Task: estimate the r2SCAN+D4 result for Ra2N (P-3m1).
Answer: V/N 38 Å³ per atom

Q: What does r²SCAN give for Ba8Sn3Sb4O24 (Cmmm)?
A: The bulk modulus K is 130 GPa.

Q: What does r²SCAN give for Nb2CoAl3 (Cmcm)?
A: The formation energy is -0.5 eV per atom.

Q: What does r²SCAN give for Hf8TiGe15O48 (P1) (non-spin-polarized)?
A: The calculated density is 5.45 g/cc and the cohesive energy (E_coh) is 5.94 eV per atom.

Task: estimate the HSE06 result for SnIr2Te2S (Pm).
Answer: calculated min. direct gap 1.20 eV

Task: estimate the r²SCAN result for Be2SnO4 (R-3).
Answer: bulk modulus K 146 GPa

Q: What does HSE06 give for Ca16Si3Sb2Te7 (P1)?
A: The calculated VBM–CBM gap is 1.6 eV.

Task: estimate the r²SCAN result for the (100) Pb2O3 surface (P21/c).
Answer: surface formation energy 0.4 J m⁻²

Task: estimate the r²SCAN result for ScFe (Pm-3m).
Answer: maximum local moment m_max 2.68 μ_B, μ_0M_s 0.51 T and abs((N_↑ − N_↓)/(N_↑ + N_↓)) at E_F 64 %

Q: What does r2SCAN+rVV10 give for the (11-23) PdXe35 surface (P-6m2) (remark: perhaps lowered by a distortion)?
A: The surface formation energy is 0.0 J m⁻².

Q: What does r²SCAN give for a dilute solid solution of bismuth in ε1-Cu3Ge?
A: The solution energy of Bi on the Ge site is 1.47 eV, the ΔH_sol(Bi on Ge site) at saturation is 1.47 eV, the volume change per Bi atom substituting for Ge is 13.4 Å³ and the solute–vacancy binding energy of Bi substituting for Ge is 0.37 eV.

Q: What does r2SCAN+rVV10 give for Sr8PtBi5 (I-4)?
A: The average energy of a set of vacancies is 0.87 eV.